According to DFT (r2SCAN), rhombohedral W$_{2}$Ti$_{3}$ (R$\bar{3}$m) has a volume of 16.4 Å³/atom.
According to hybrid DFT (HSE06), cubic Au$_{5}$Sc (F$\bar{4}$3m) has a volume of 18.8 Å³/atom.
At the PET-MAD-S 1.6 (machine-learned potential) level, tetragonal ordered LiGa$_{0.5}$Al$_{0.5}$O$_{2}$ (I$\bar{4}$) shows a volume of 10.4 Å³/atom.
According to MS0, Ca4Cu3AuGa2 (Cm) has a volume of 21.3 Å³/atom.